{"formula": "scandium molybdate", "sg": "Pbcn", "case": "positive charge carriers (holes)", "xc": "HSE06", "remark": "The holes are so heavy that they may hop rather than move in bands, which the calculation assumes", "maximum PF/τ at 600 K [×10¹⁰ W/(m K² s)]": 8.6, "maximum PF/τ at 900 K [×10¹⁰ W/(m K² s)]": 9.3}
{"formula": "Zr₃OsCu", "sg": "Cmcm", "xc": "r²SCAN", "electron population outside the atomic regions per formula unit": 0.15}
{"formula": "Ga5P3Te3", "sg": "Pmm2", "xc": "r²SCAN+rVV10", "RMS atomic displacement (Te, a axis, 298 K) [angstrom]": 0.117, "root mean square displacement (RMSD) of Te along the crystallographic b axis at 298 K [angstrom]": 0.096, "u_rms of Te along c at 298 K [angstrom]": 0.098}
{"formula": "RbSnIO₆", "sg": "P6₃22", "xc": "r²SCAN", "u_rms of Rb along c at 298 K [angstrom]": 0.111, "r.m.s. amplitude of thermal vibration of Rb transverse to the c-axis at T = 298 K [angstrom]": 0.143, "u_rms of Sn along c at 298 K [angstrom]": 0.112, "r.m.s. amplitude of thermal vibration of Sn transverse to the c-axis at T = 298 K [angstrom]": 0.072, "u_rms of I along c at 298 K [angstrom]": 0.100, "r.m.s. amplitude of thermal vibration of I transverse to the c-axis at T = 298 K [angstrom]": 0.070}
{"formula": "SrBiS₂F", "sg": "P4/nmm", "case": "substitutional chlorine impurity at the sulfur site, 2c position, (x, y, z) = (0.25, 0.25, 0.81), growth chemical potentials minimizing the defect's E_form", "xc": "r²SCAN+rVV10 with HSE06 band edges", "remark": "further charges may be stable; By its imaginary polar vibration the perfect crystal would distort at 0 K, and these numbers are for the undistorted form", "defect formation energy ΔHD,q (q = 0, EF = EV) [eV]": 0.28}
{"formula": "LaAuZn3", "sg": "I4mm", "xc": "r²SCAN", "magnitude of the Au quadrupole coupling constant [MHz]": 89.9, "maximum gold nuclear quadrupole resonance (NQR) frequency [MHz]": 45.0}
{"formula": "Hf₄RhIn", "sg": "P4/mmm", "xc": "r²SCAN", "lowest plasmon energy [eV]": 13.25, "hyperbolic window width [eV]": 0.00}
{"formula": "hexagonal Al₄SiC₄", "case": "n-type carriers", "xc": "HSE06 + SOC", "Seebeck coefficient (1e+18 cm⁻³ doping, 300 K) [μV K⁻¹]": -456, "Seebeck coefficient (1e+19 cm⁻³ doping, 300 K) [μV K⁻¹]": -262, "Seebeck coefficient (1e+20 cm⁻³ doping, 300 K) [μV K⁻¹]": -100, "Seebeck coefficient (1e+21 cm⁻³ doping, 300 K) [μV K⁻¹]": -25}
{"formula": "TaIrAl₂", "sg": "P4/mmm", "case": "Ir-193 Mossbauer data", "xc": "r²SCAN", "ΔEQ(Ir) [mm/s]": 2.10, "principal EFG component Vzz at the Ir site [×10²¹ V/m²]": 13.6, "asymmetry parameter η of the Ir EFG tensor": 0.00}
{"formula": "ScCo₂Al", "sg": "Fm-3m", "xc": "r²SCAN + SOC", "local orbital moment on Co for spin quantisation along the c axis [Bohr magnetons]": 0.026, "mL(Co) with spins along the a direction [Bohr magnetons]": 0.032}
{"formula": "La₄PtSn", "sg": "P2₁/m", "case": "Sn-119 Mossbauer data", "xc": "r²SCAN", "ΔEQ(Sn) [mm/s]": 0.80, "principal EFG component Vzz at the Sn site [×10²¹ V/m²]": -9.07, "asymmetry parameter η of the Sn EFG tensor": 0.64}
{"formula": "C₁₆H₁₄AuI₃N₂S₄", "sg": "P2₁/m", "case": "Au-197 Mossbauer data", "xc": "r²SCAN+rVV10", "ΔEQ(Au) [mm/s]": -5.33, "principal EFG component Vzz at the Au site [×10²¹ V/m²]": -48.5, "asymmetry parameter η of the Au EFG tensor": 0.46}